{"compound": "magnesium nickel silicide MgNiSi₂", "space_group": "P2₁/m, monoclinic", "system": "(101̄) slab, nonmagnetic calculation", "method": "r²SCAN", "surface energy [J/m2]": 1.15}
{"compound": "Al₄₈SnGe₁₁O₉₆", "space_group": "C2/m, monoclinic", "method": "r²SCAN", "net magnetic moment [μB/atom]": 0.00}
{"compound": "scandium iridium beryllium boride Sc₂Ir₅BeB₂", "space_group": "P4/mbm, tetragonal", "system": "(311) slab", "method": "r²SCAN", "work function [eV]": 4.49}
{"compound": "chromium tantalum oxide Cr₂Ta₂O₁₁", "space_group": "R3̄m, rhombohedral", "method": "r2SCAN+rVV10", "bulk modulus [GPa]": 49}
{"compound": "HgAu₂SnSeS₃", "space_group": "Cm, monoclinic", "method": "HSE06", "calculated least direct gap [eV]": 1.15}
{"compound": "Cs2AlHF4", "space_group": "P4/mmm", "method": "HSE06", "calculated least direct gap [eV]": 6.28}
{"compound": "CaPd₂Au₃ intermetallic", "space_group": "P6/mmm, hexagonal", "system": "(213̄0) slab", "method": "r²SCAN", "work function [eV]": 4.20}
{"compound": "ordered DySe₀.₅S₀.₅", "space_group": "R3̄m, rhombohedral", "system": "(101̄7) slab", "method": "r²SCAN", "work function [eV]": 3.21}
{"compound": "lead tantalum telluride Pb₁₅TaTe₂₄", "space_group": "P1, triclinic", "method": "r2SCAN+rVV10", "formation energy [eV/atom]": -0.28}
{"compound": "CaZrGe2O7", "space_group": "C2/c", "method": "r²SCAN", "mean surface energy of the equilibrium shape [J/m²]": 1.17, "share of the equilibrium shape on its main form of face [%]": 37, "flatness of the equilibrium shape": 1.26, "elongation of the equilibrium shape": 1.031, "sphericity of the equilibrium shape": 0.93, "formation energy of a 5 nm particle [eV per atom]": -2.529}
{"compound": "V₆SiC₃", "space_group": "P2₁/m, monoclinic", "system": "(101̄) slab", "method": "r²SCAN", "work function [eV]": 4.32}
{"compound": "Pd₅Sn₂ intermetallic", "space_group": "Pnma, orthorhombic", "method": "r²SCAN", "density [g/cm³]": 11.17, "energy above competing phases [meV/atom]": 26, "cohesive energy [eV/atom]": 4.35, "states at Fermi level [per eV per atom]": 0.25}
{"compound": "thulium nickel telluride Tm₆NiTe₂", "space_group": "P6̄2m, hexagonal", "method": "r²SCAN", "remark": "4f moments left out; the magnetic order is undecided", "net magnetic moment [μB/atom]": 0.19}
{"compound": "Zr4Cd2O", "space_group": "C2/m", "system": "(40-3) surface", "method": "r²SCAN", "surface energy [J/m2]": 1.51}
{"compound": "lithium nickel niobium oxide LiNiNbO₄", "space_group": "P4₃22, tetragonal", "system": "(110) slab", "method": "r2SCAN+U", "adsorption energy of H2O on a metal or metalloid ion [eV]": -0.80, "adsorption energy of CO on a metal or metalloid ion [eV]": -0.50, "adsorption energy of CO on a metal or metalloid ion less that of H2O [eV]": 0.30}
{"compound": "barium bismuth gold fluoride Ba₄BiAu₇F₃₂", "space_group": "P1, triclinic", "method": "HSE06", "calculated band gap [eV]": 4.16}
{"compound": "NiAs-type nickel bismuthide", "method": "r2SCAN+rVV10", "formation energy [eV/atom]": 0.00, "experimental value": "formation enthalpy -7.8 kJ/mol"}
{"compound": "Hf2CoSi2", "space_group": "C2/m", "system": "(20-1) surface", "method": "r²SCAN", "work function [eV]": 3.52}
{"compound": "Ta₃In intermetallic", "space_group": "Pm3̄n, cubic", "method": "r2SCAN+rVV10", "mean surface energy of the equilibrium shape [J/m²]": 2.33, "flatness of the equilibrium shape": 1, "elongation of the equilibrium shape": 1, "sphericity of the equilibrium shape": 0.97, "formation energy of a 5 nm particle [eV per atom]": 0.395}
{"compound": "Dy₂Fe₁₄Al₃ intermetallic", "space_group": "R3̄m, rhombohedral", "system": "(101̄0) slab", "method": "r²SCAN", "work function [eV]": 3.93}
{"compound": "disilicon dinitride oxide", "space_group": "Cmc2₁, orthorhombic", "system": "interstitial magnesium atom", "method": "r2SCAN, against HSE06's band edges", "defect's donor level, below the conduction-band bottom [eV]": 1.75, "defect's acceptor level, above the valence-band top [eV]": 4.86, "defect's deepest level, from the nearer band edge [eV]": 1.78}
{"compound": "NbCoB2", "space_group": "Pnma", "method": "r²SCAN", "shear modulus [GPa]": 184, "Young's modulus [GPa]": 452}
{"compound": "ZnSc6S4", "space_group": "C2/m", "method": "r²SCAN", "density [g/cm³]": 3.65, "energy above competing phases [meV/atom]": 85, "cohesive energy [eV/atom]": 4.95, "states at Fermi level [per eV per atom]": 0.47}
{"compound": "tantalum boride Ta₃B₂", "space_group": "P4/mbm, tetragonal", "system": "dilute Al solute", "method": "r²SCAN", "heat of solution of Al [eV]": 0.66, "heat of solution of Al at saturation [eV]": 1.22, "change of volume by one atom of Al [Å³]": -3.1}